Simulation summary

* GeSi5 (space group C2/m, No. 12), +3.6% biaxial strain in the (100) plane: PET-OMat-S (machine-learned potential) E_strain 26.23 meV per atom, average in-plane stress (tensile positive) 5.417 GPa
* PbSnGeSi3N8 (space group Pm, No. 6), -1% biaxial strain in the (001) plane: DFT-PBE E_strain 1.970 meV per atom, average in-plane stress (tensile positive) -2.339 GPa
* Ge5Si (space group P-3m1, No. 164), -3% biaxial strain in the (0001) plane, other dimensions held: PET-OMAD-S (machine-learned potential) E_strain 23.10 meV per atom, average in-plane stress (tensile positive) -5.928 GPa
* AsSI (space group Pnma, No. 62), -1% biaxial strain in the (001) plane: r2SCAN+D3(BJ) E_strain 0.971 meV per atom, average in-plane stress (tensile positive) -0.538 GPa
* Sr4As2O (space group I4/mmm, No. 139), -1.5% uniaxial strain along [110]: PET-OMAD-S (machine-learned potential) E_strain 1.678 meV per atom, stress along the uniaxial loading direction (positive for tension) -1.338 GPa
* Ga3O4 (space group Fd-3m, No. 227), +1.6% uniaxial strain along [001]: GFN1-xTB (tight binding) E_strain 1.036 meV per atom, stress along the uniaxial loading direction (positive for tension) 1.764 GPa
* ordered Sn0.25Ge0.25Si0.5O2 (space group Pmmm, No. 47), +3% biaxial strain in the (001) plane: PET-MAD-S 1.6 (machine-learned potential) E_strain 35.22 meV per atom, average in-plane stress (tensile positive) 18.96 GPa
* Sn2TiS3Se3 (space group P3m1, No. 156), -1.6% uniaxial strain along [1-100]: SevenNet-l3i5+D3(BJ) (machine-learned potential) E_strain 1.656 meV per atom, stress along the uniaxial loading direction (positive for tension) -1.467 GPa
* NiPtFe2 (space group Cmmm, No. 65), +3% biaxial strain in the (010) plane: EAM (force field) E_strain 3.634 meV per atom, average in-plane stress (tensile positive) 0.402 GPa
* Ge5Si9 (space group Cm), +2.4% shear strain between [001] and [010]: Tersoff (force field) E_strain 2.455 meV per atom, tangential stress 1.574 GPa
* ordered Mg0.375Zn0.625O (space group Imm2, No. 44), +1.5% biaxial strain in the (010) plane, other dimensions held: CHGNet 0.3.0+D3(BJ) (machine-learned potential) E_strain 4.392 meV per atom, average in-plane stress (tensile positive) 3.662 GPa
* Co4GeSi3 (space group R3), +2.4% shear strain between [0001] and [11-20]: PET-OMat-S (machine-learned potential) E_strain 1.945 meV per atom, tangential stress 2.327 GPa
* GeSi2O6 (space group C2, No. 5), -1.5% biaxial strain in the (100) plane: DFT-PBE E_strain 1.898 meV per atom, average in-plane stress (tensile positive) -1.315 GPa
* zinc-blende GaAs (space group F-43m), +4.5% shear strain between [110] and [001]: Tersoff (force field) E_strain 5.592 meV per atom, tangential stress 1.762 GPa
* ordered In0.4Ga0.4Al0.2As (space group R3m, No. 160), +2% uniaxial strain along [1-100], other dimensions held: PET-MAD-S 1.6 (machine-learned potential) E_strain 3.289 meV per atom, stress along the uniaxial loading direction (positive for tension) 2.092 GPa
* ordered In0.2Ga0.6Al0.2P (space group R3m, No. 160), +2.25% biaxial strain in the (0001) plane, other dimensions held: PET-OMat-S (machine-learned potential) E_strain 11.66 meV per atom, average in-plane stress (tensile positive) 3.590 GPa
* B2 ZnLa, -2% biaxial strain in the (111) plane: PET-OMAD-S (machine-learned potential) E_strain 6.411 meV per atom, average in-plane stress (tensile positive) -2.113 GPa
* CoMnSc12Te4 (space group P-62m, No. 189), +2.25% biaxial strain in the (0001) plane, other dimensions held: MACE-MPA-0 (machine-learned potential) E_strain 8.937 meV per atom, average in-plane stress (tensile positive) 2.783 GPa
* ScPb2NbO6 (space group Amm2), -2% biaxial strain in the (001) plane: DFT-PBEsol E_strain 9.564 meV per atom, average in-plane stress (tensile positive) -5.444 GPa
* LiMgPt4 (space group P-6), +1.2% biaxial strain in the (0001) plane: MACE-MPA-0 (machine-learned potential) E_strain 4.010 meV per atom, average in-plane stress (tensile positive) 3.392 GPa
* WCrS2Se2 (space group P3m1), -1% biaxial strain in the (0001) plane: PBE+D3(BJ) E_strain 3.078 meV per atom, average in-plane stress (tensile positive) -2.615 GPa
* SnPbO2 (space group P4mm, No. 99), +2.4% biaxial strain in the (001) plane: r2SCAN+rVV10 E_strain 10.04 meV per atom, average in-plane stress (tensile positive) 3.651 GPa
* CuHfTiBi3 (space group Pmm2), +6.75% shear strain between [001] and [100]: PET-OMAD-S (machine-learned potential) E_strain 9.389 meV per atom, tangential stress 2.108 GPa
* Hf3S4Se2 (space group P-3m1, No. 164), -1% biaxial strain in the (0001) plane: DFT (LDA) E_strain 2.436 meV per atom, average in-plane stress (tensile positive) -1.687 GPa
* spinel Sn3N4 (space group Fd-3m, No. 227), +5.4% shear strain between [110] and [001]: DFT-PBE E_strain 15.44 meV per atom, tangential stress 6.660 GPa
* InScO3 (space group P63/mmc, No. 194), -1.5% biaxial strain in the (10-10) plane: CHGNet 0.3.0 (machine-learned potential) E_strain 3.257 meV per atom, average in-plane stress (tensile positive) -2.652 GPa
* ordered CaMg0.5Zn1.5O3 (space group R3, No. 146), -2% biaxial strain in the (0001) plane: rigid-ion Morse (force field) E_strain 3.904 meV per atom, average in-plane stress (tensile positive) -2.380 GPa
* hexagonal FeLuO3 (space group P63cm, No. 185), -2.4% uniaxial strain along [0001]: CHGNet 0.3.0 (machine-learned potential) E_strain 3.989 meV per atom, stress along the uniaxial loading direction (positive for tension) -3.990 GPa
* ordered In0.5Al0.5P0.5Sb0.375As0.125 (space group R3m, No. 160), +0.5% biaxial strain in the (0001) plane: DFT-PBE E_strain 0.521 meV per atom, average in-plane stress (tensile positive) 0.604 GPa
* ordered LiTa0.5Nb0.5O3 (space group R-3, No. 148), -1.5% biaxial strain in the (0001) plane: DFT-PBE E_strain 4.196 meV per atom, average in-plane stress (tensile positive) -3.837 GPa
* orthorhombic InS, -2.25% biaxial strain in the (001) plane: PW91 (remark: doubtful: it includes the strain energy of another functional's geometry) E_strain 25.36 meV per atom
* Fe2PCl, 2D form, -1% uniaxial strain along a shortest lattice vector: PET-OMat-S (machine-learned potential) E_strain 0.190 meV per atom, uniaxial stress (tension positive) -0.147 N/m